| crystal | symmetry | system | theory | remark | result |
|---|---|---|---|---|---|
| WSi2 | I4/mmm | Sn migration by the vacancy mechanism, on Si's site, paired with a vacancy of Si | optB86b-vdW on r²SCAN geometries | not checked against measurements; activation energies built on it missed their lab check | migration barrier (within the (001) plane) 0.82 eV; upper bound on the migration barrier (in all three dimensions) 1.53 eV; top of the highest hop in which the guest moves (above the lowest guest-vacancy pair) 0.54 eV |
| magnesia | Fm-3m, No. 225 | diffusion of the Ga_{Mg}-V_{Mg} complex, path: the lowest for long-range travel, charge -1 | HSE06 | not checked against measurements | migration barrier 2.05 eV |
| diffusion of the interstitial H along the coincidence interface of Al3Sc(111) with O-terminated α-quartz SiO2(0001) | - | matched at 3:4 surface cells, rotated by 30°, SiO2 strained by 1.7% and 1.7% | RPBE | the same calculation in r2SCAN missed its lab check; an idealized interface; a lower structure may exist | migration barrier (along [10-1]) 0.94 eV; migration barrier (along [-12-1]) 0.94 eV; migration barrier in the easiest direction minus the bulk's 0.80 eV; migration barrier in the easiest direction minus the bulk's, plus the segregation energy -0.43 eV |
| diffusion of the Al interstitial or interstitialcy along the Σ5 (001) twist grain boundary in diamond-cubic Si | - | charge +1 | DD-PBE0 | not checked against measurements; no finite-size charge correction | migration barrier (along [310]) 1.47 eV; migration barrier (along [-130]) 1.56 eV |
| Rh2Si | Pnma, No. 62 | V_Rh–V_Si complex | RPBE | the same calculation in r2SCAN missed its lab check on diffusion in compounds; a lower path may exist | migration barrier (along a) 1.24 eV; activation energy of diffusion, formation plus migration (along a, stoichiometric crystal at 300 °C) 3.76 eV; migration barrier (along b) 1.03 eV; activation energy of diffusion, formation plus migration (along b, stoichiometric crystal at 300 °C) 3.55 eV; migration barrier counted from the lowest metastable state on its path (along b) 1.01 eV; migration barrier (along c) 1.24 eV |
| vacant surface lattice site on (210)-oriented fcc Ir | - | ideal cut | r2SCAN | this method missed its lab check on pure metals' adatoms; this ideal face wouldn't be stable in equilibrium | migration barrier (along [001]) 1.28 eV; migration barrier (across [001]) 1.47 eV |
| Ti2N | P42/mnm | Ge migration by the vacancy mechanism, on Ti's site, paired with a vacancy of Ti | r2SCAN | not checked against measurements; activation energies built on it missed their lab check | migration barrier (along [001]) 2.85 eV; upper bound on the migration barrier (in all three dimensions) 3.22 eV; top of the highest hop in which the guest moves (above the lowest guest-vacancy pair) 1.25 eV |
| Ta2C | P-3m1 | Ni migration by the vacancy mechanism, on Ta's site, paired with a vacancy of Ta | optB86b-vdW on r²SCAN geometries | not checked against measurements; activation energies built on it missed their lab check | migration barrier (within the (001) plane) 3.18 eV; upper bound on the migration barrier (in all three dimensions) 4.54 eV; top of the highest hop in which the guest moves (above the lowest guest-vacancy pair) 1.97 eV |
| the Ni vacancy on Si-terminated fluorite NiSi2(111) | - | ideal cut, lowest-energy termination | r2SCAN | this method missed its lab check on pure metals' adatoms; a lower path may exist; a lower form of the defect may exist; this ideal face wouldn't be stable in equilibrium | migration barrier 1.90 eV |
| boron nitride | F-43m, No. 216 | diffusion of interstitial H, path: the lowest for long-range travel, charge +1 | r2SCAN | not checked against measurements | migration barrier 0.38 eV; migration volume (positive if pressure raises the barrier) -1.7 Å³; slope of the migration barrier with tensile biaxial strain in the (001) plane (minimum over orientations) 44 meV/%; slope of the migration barrier with tensile biaxial strain in the (001) plane (maximum over orientations) 102 meV/%; slope of the migration barrier with tensile strain under uniaxial stress along [110] (minimum over orientations) 22 meV/%; slope of the migration barrier with tensile strain under uniaxial stress along [110] (maximum over orientations) 66 meV/% |
| adatom of rhodium on the CsCl-type RhAl(211) surface terminated by both Al and Rh atoms | - | ideal cut | RPBE | the same calculation in r2SCAN missed its lab check on pure metals' adatoms; a lower path may exist; this ideal face wouldn't be stable in equilibrium | migration barrier (across [01-1]) 2.10 eV; activation energy of diffusion, formation plus migration (across [01-1], stoichiometric crystal at 300 °C) 3.06 eV |
| zirconium diboride | P6/mmm, No. 191 | W diffusion via vacancies, on Zr's site, paired with a vacancy of Zr | optB86b-vdW on r²SCAN geometries | not checked against measurements; activation energies built on it missed their lab check | migration barrier (within the (001) plane) 6.73 eV; upper bound on the migration barrier (in all three dimensions) 8.42 eV; top of the highest hop in which the guest moves (above the lowest guest-vacancy pair) 6.73 eV |